First-principles data

## amorphous HfO₂ with 6.7 OH/nm², reaction MoO2Cl2 → MoO2Cl* + Cl* at a full inhibitor layer of (dimethylamino)trimethylsilane (bound by SiMe3(NMe2) + H* → SiC3H9* + C2H7N; 2.5 per nm²), less one molecule per cell,, 1.19 nm² supercell, gas pressure 10 Pa
transition-state theory on rev-vdW-DF2//r²SCAN+rVV10 results
remark: not checked against measurements; from a constrained structure, not a true saddle; one patch of a glass that a learned potential made; the product can fall back, so it assumes a further step that takes 1 s; with estimated vibrations
log10 of the net rate per site in s⁻¹, ignoring competing reactions (250 °C): -1.0
log10 of the net rate per site in s⁻¹, ignoring competing reactions (400 °C): -3.8
log10 of the net rate per site in s⁻¹, ignoring competing reactions (550 °C): -5.6

## bare (110) face of molybdenum, reaction SiMe3Cl → C3H8ClSi* + H* (by C-H scission; SiMe3Cl = chlorotrimethylsilane), 1.12 nm² supercell, gas pressure 10 Pa
transition-state theory on r²SCAN+rVV10 results
remark: this method missed its lab check on sticking probabilities; assumes that the H is carried off; with estimated vibrations
log10 of the net rate per site in s⁻¹, ignoring competing reactions (150 °C): 4.0
log10 of the net rate per site in s⁻¹, ignoring competing reactions (250 °C): 3.4
log10 of the net rate per site in s⁻¹, ignoring competing reactions (350 °C): 3.0
log10 of the net rate per site in s⁻¹, ignoring competing reactions (450 °C): 2.7

## bare (110) face of tungsten, reaction HfI4 → HfI3* + I* at a full inhibitor layer of pyridine (bound by pyridine → C5H4N* + ½ H2; 4.7 per nm²), 1.48 nm² supercell, gas pressure 10 Pa
transition-state theory on rev-vdW-DF2//r²SCAN+rVV10 results
remark: not checked against measurements; from a constrained structure, not a true saddle; the inhibitors move aside, over an unknown barrier; the product can fall back, so it assumes a further step that takes 1 s; with estimated vibrations
log10 of the net rate per site in s⁻¹, ignoring competing reactions (150 °C): -18.9
log10 of the net rate per site in s⁻¹, ignoring competing reactions (250 °C): -18.0
log10 of the net rate per site in s⁻¹, ignoring competing reactions (350 °C): -17.4

## amorphous SiO₂ with 4.1 OH/nm², reaction O-H* + Ru(EtCp)2 → O-Ru(EtCp)* + EtCpH (Ru(EtCp)2 = bis(ethylcyclopentadienyl)ruthenium) at a full inhibitor layer of trimethoxy(phenyl)silane (bound by SiPh(OMe)3 + H* → SiC8H11O2* + CH4O; 2.1 per nm²), less one molecule per cell,, 1.45 nm² supercell, gas pressure 10 Pa
transition-state theory on rev-vdW-DF2//r²SCAN+rVV10 results
remark: not checked against measurements; one patch of a glass that a learned potential made; the product can fall back, so it assumes a further step that takes 1 s; the reference layer relaxed to a lower form; the slab has a lower form; with estimated vibrations
log10 of the net rate per site in s⁻¹, ignoring competing reactions (150 °C): -19.5
log10 of the net rate per site in s⁻¹, ignoring competing reactions (250 °C): -18.2
log10 of the net rate per site in s⁻¹, ignoring competing reactions (350 °C): -15.2

## amorphous TiO₂ with 4.1 OH/nm², reaction [C4H9O3P]H* + MoO2Cl2 → [C4H9O3P]MoO2Cl* + HCl at a full inhibitor layer of butylphosphonic acid (bound by BuPO3H2 + OH* → PC4H10O3* + H2O; 3.4 per nm²), 1.46 nm² supercell, gas pressure 10 Pa
transition-state theory on r²SCAN+rVV10 results
remark: not checked against measurements; a chelated product may be lower; from a constrained structure, not a true saddle; one patch of a glass that a learned potential made; the products lie above the transition state; the separated products may be too high; with estimated vibrations
log10 of the net rate per site in s⁻¹, ignoring competing reactions (250 °C): -2.1
log10 of the net rate per site in s⁻¹, ignoring competing reactions (400 °C): -1.2
log10 of the net rate per site in s⁻¹, ignoring competing reactions (550 °C): -0.6

## hydroxylated monoclinic ZrO2(-111), with 4.5 bridging OH per nm², reaction O-H* + HfCl4 → O-HfCl3* + HCl at a full inhibitor layer of trimethoxy(propyl)silane (bound by Si(nPr)(OMe)3 + H* → SiC5H13O2* + CH4O; 2.3 per nm²), less one molecule per cell,, 1.33 nm² cell, gas at 10 Pa
transition-state theory on rev-vdW-DF2//r²SCAN+rVV10 results
remark: not checked against measurements; no saddle was found; the products lie above the transition state; with estimated vibrations
log10 of the net rate per site in s⁻¹, ignoring competing reactions (150 °C): 4.0
log10 of the net rate per site in s⁻¹, ignoring competing reactions (250 °C): 4.1
log10 of the net rate per site in s⁻¹, ignoring competing reactions (350 °C): 4.1

## amorphous Al₂O₃ (7.2 OH per nm²) with Ru(EtCp)2 chemisorbed at a surface O-H site as O-Ru(EtCp)* after loss of one ethylcyclopentadiene molecule, reaction Ru(EtCp)* + H2 → RuH(EtCp)* + H* (with that H on an atom that held the fragment), 1.11 nm² supercell, gas pressure 10 Pa
transition-state theory on r²SCAN+rVV10 results
remark: not checked against measurements; one patch of a glass that a learned potential made; the adsorbed molecule has a nearly broken bond; the product can fall back, so it assumes a further step that takes 1 s; the slab has a lower form
log10 of the net rate per site in s⁻¹, ignoring competing reactions (150 °C): -13.6
log10 of the net rate per site in s⁻¹, ignoring competing reactions (250 °C): -13.0
log10 of the net rate per site in s⁻¹, ignoring competing reactions (350 °C): -12.6
log10 of the net rate per site in s⁻¹, ignoring competing reactions (450 °C): -12.4

## bare (111) face of copper, reaction Hf(NMe2)4 → C8H23HfN4* + H* (by C-H scission; Hf(NMe2)4 = tetrakis(dimethylamido)hafnium) at a full inhibitor layer of trichloro(propyl)silane (bound by Si(nPr)Cl3 → SiC3H7Cl2* + Cl*; 2.0 per nm²), less one molecule per cell,, 1.48 nm² supercell, gas pressure 10 Pa
transition-state theory on optB88-vdW//r²SCAN+rVV10 results
remark: not checked against measurements; assumes that the H is carried off; the inhibitors move aside, over an unknown barrier; with estimated vibrations
log10 of the net rate per site in s⁻¹, ignoring competing reactions (150 °C): 1.1
log10 of the net rate per site in s⁻¹, ignoring competing reactions (250 °C): 1.5
log10 of the net rate per site in s⁻¹, ignoring competing reactions (350 °C): 0.4